Calculated properties

α-quartz SiO2 (space group P3221), Al on Si's site next to interstitial F, net spin 0 μB at charge 0 and 1 μB at charge -1
functional: HISS
remark: the same atoms are lower as another defect
offset ΔQ of the potential energy curve minima for charge states 0 and -1: 10.13 amu^½ Å
maximum ionic displacement between the 0 and -1 charge states: 1.88 Å

zinc-blende GaAs, complex formed by an arsenic monovacancy and silicon at the arsenic position, M_tot = 0 μ_B at q = +2, M_tot = 1 μ_B at q = +1
functional: HISS
remark: one charge is never the lowest (negative U)
offset ΔQ of the potential energy curve minima for charge states +2 and +1: 5.22 amu^½ Å
maximum ionic displacement between the +2 and +1 charge states: 0.55 Å